Computed values

| Formula | Case | Functional | Remark | Shortest ruthenium-ruthenium bond from adsorbate to surface [Å] | d(C_ads–Ru_surf), shortest [Å] | r_max(C–C), adsorbate-internal bonds [Å] | d_max(Ru-C) within the adsorbate [Å] | d(Ru–H) in the adsorbate [Å] | d(C–H) in the adsorbate [Å] |
|---|---|---|---|---|---|---|---|---|---|
| Ru(EtCp)2 adsorbed on Ru(10-15) precovered with 5.9 CO per nm² | lateral cell area: 1.69 nm² | rev-vdW-DF2 | an adsorbate's ring lies on the surface, and has nearly left its metal | 2.54 | 2.08 | 1.54 | 2.32 | 1.82 | 1.17 |